Calculated properties

formula & symmetry & functional & remark & magnetic moment per atom [Bohr magnetons per atom] \\
\hline
Ti$_2$Mo$_2$Tc & R$\bar{3}$m, no. 166 & DFT (r2SCAN) & - & 0.00 \\
CsC5 & Cmmm & r2SCAN+rVV10 & - & 0.00 \\
MgPd$_8$Sb$_2$ & Immm, no. 71 & DFT (r2SCAN) & - & 0.00 \\
Ag3As2O7 & P21/c & DFT (r2SCAN) & - & 0.08 \\
ordered RuGe$_{0.25}$Si$_{0.75}$ & R3, no. 146 & DFT (r2SCAN) & - & 0.00 \\
Rb$_3$NaMg$_6$Sn$_2$O$_{12}$ & C2/m, no. 12 & DFT (r2SCAN) & - & 0.00 \\
Ti$_8$Sn$_{15}$TeO$_{48}$ & Cmm2, no. 35 & hybrid DFT (HSE06) & - & 0.00 \\
Fe2SiB2 & P4/mbm & DFT (r2SCAN) & - & 0.64 \\
ZnAl$_8$As$_6$Se$_4$ & C222, no. 21 & r2SCAN+rVV10 & - & 0.00 \\
CsAg7Bi8F32 & I4/mmm & DFT (PBEsol) & - & 0.00 \\
Na2TbAu2Te4 & C2/m & DFT (r2SCAN) & 4f moments left out & 0.00 \\
Cs$_2$CuAlCl$_6$ & C2/c, no. 15 & hybrid DFT (HSE06) & - & 0.00 \\
NbP & P-6m2 & DFT (r2SCAN) & - & 0.00 \\
KPa$_3$O$_8$ & R$\bar{3}$m, no. 166 & r2SCAN+rVV10 & - & 0.00 \\
Fe$_{12}$B$_4$As$_3$ & P4$_2$/mmc, no. 131 & DFT (r2SCAN) & the magnetic order is undecided & 1.55 \\
LaNiIr & Imma & DFT (r2SCAN) & - & 0.00 \\